Computed values

copper cadmium technetium oxide (Cu3CdTc4O12) (Im-3) was studied in r²SCAN+U, by a search for non-collinear orders, where its total magnetic moment allowing for noncollinear order equals 1.57 μB per formula unit.
Within r²SCAN+rVV10, PbO (lead monoxide) (Ibam) is found to have a bulk elastic modulus of 28 GPa. In experiments on PbO (massicot, Pbcm), the bulk modulus is 23 GPa (isothermal).
Within DFT (PBEsol), iron cobalt boride (Fe4CoB3) (I4/mcm) is found to have a ΔE_f of -0.35 eV atom⁻¹.
RbNbO3 (rubidium niobate) (R3m) was studied in HSE06 hybrid DFT, where its calculated band-gap energy equals 4.01 eV.